Calculated properties

LiCd2InTe3Se (space group Cm) by LAK (remark: doubtful: it includes the strain energy of another functional's geometry) -> ΔH_mix relative to LiCd2InTe4 (I-42m) and LiCd2InSe4 (I-42m) 7.746 meV atom⁻¹